DFT results

Within r2SCAN+U, U₂Cm₃O₁₀ (space group Cm) is found to have a nearest-neighbour bond length d(U–O) of 2.15 Å and a closest curium–oxygen separation of 2.37 Å.

Within r²SCAN, GdCoGa5 (space group P4/mmm) is found to have a nearest-neighbour bond length d(Co–Ga) of 2.45 Å and a nearest-neighbour bond length d(Gd–Ga) of 2.97 Å.

Within r2SCAN+rVV10, As1 I5 Rb2 (space group I4mm) is found to have a nearest-neighbour bond length d(As–I) of 2.56 Å and a nearest-neighbour bond length d(Rb–I) of 3.89 Å.

Within r2SCAN+rVV10, Ce2 Pu1 Rb3 Te6 (space group C2/m) is found to have a nearest-neighbour bond length d(Pu–Te) of 3.17 Å, a nearest-neighbour bond length d(Ce–Te) of 3.21 Å and a nearest-neighbour bond length d(Rb–Te) of 3.63 Å.

Au4 Ba1 In2 (space group I4/mmm) was studied in r²SCAN, where its Au–Au nearest-neighbor distance equals 2.80 Å, its In–In nearest-neighbor distance equals 2.95 Å and its nearest-neighbour bond length d(Ba–Au) equals 3.19 Å.

Cl2 Cu4 La5 O4 P4 (space group I4/mmm) was studied in r²SCAN, where its P–P nearest-neighbor distance equals 2.25 Å, its nearest-neighbour bond length d(Cu–P) equals 2.34 Å, its nearest-neighbour bond length d(La–O) equals 2.37 Å, its nearest-neighbour bond length d(La–P) equals 3.09 Å and its nearest-neighbour bond length d(La–Cl) equals 3.18 Å.

Ga2 Mg1 Se6 Te1 (space group C2/c) was studied in r2SCAN+rVV10, where its nearest-neighbour bond length d(Ga–Se) equals 2.37 Å, its nearest-neighbour bond length d(Mg–Se) equals 2.62 Å and its nearest-neighbour bond length d(Te–Se) equals 2.63 Å.

Within r²SCAN, Ag1 In3 La1 Pt2 Y2 (space group Amm2) is found to have a nearest-neighbour bond length d(Ag–In) of 2.79 Å, a nearest-neighbour bond length d(Pt–In) of 2.84 Å, a nearest-neighbour bond length d(Y–Pt) of 3.03 Å and a nearest-neighbour bond length d(La–Pt) of 3.08 Å.